Within GGA-PBEsol, monoclinic CdCs₂SbH (P2₁/m, #11) is found to have an a of 7.830 Å, a b of 4.739 Å, a cell parameter along the c axis of 10.49 Å, a calculated density of 4.522 g cm⁻³, a mean NN distance of 2.589 Å and a conventional-cell β of 109.0 °.
Within HSE, a neutral Cu vacancy defect (site 1 of 2) in triclinic Cu₃K₂Se₄O₁₂ (P1̄, #2) (42-atom supercell) (remark: doubtful) is found to have a calculated widest DOS gap near the Fermi level E_F of 1.814 eV.
Within TM, orthorhombic CuIr (Pmmn, #59) is found to have a near-Fermi-level density of states (DOS, window half-width ≈ 0.4 eV) of 0.878 states/eV per atom.
cubic MnV₃ (Fm3̄m, #225) was studied in BLYP, where its near-Fermi-level density of states (DOS, window half-width ≈ 0.2 eV) equals 0.999 states/eV per atom and its Fermi velocity averaged over the Fermi surface equals 4.267 10⁵ m/s.
Within r2SCAN+rVV10, Ir-site Mn in hexagonal Ir₃Ca₅O₁₂ (P6̄2m, #189) (1 of 6 replaced) is found to have a spin polarisation of the electronic states near the Fermi level of 16.65 %, a total spin moment per cell of 0.833 μ_B and a max. atomic spin moment m_s of 2.711 μ_B.
Within LDA, P substituting for Te (site 1 of 3) in Y3GeTe2 (C2/m) (1 in 12) (remark: doubtful: it includes the strain energy of another functional's geometry) is found to have an energy of substitution of -0.5 eV.
Within HISS, a sheet of MoSeTe (Imm2) (1 layer) is found to have a calculated smallest valence-to-conduction band gap at the same k-point of 1.654 eV.
P-site Al (site 1 of 5) in monoclinic BeP₂ (C2/c, #15) (1 of 16 replaced) was studied in vdW-DF2 (remark: doubtful: it includes the strain energy of another functional's geometry), where its energy of substitution equals 1.6 eV.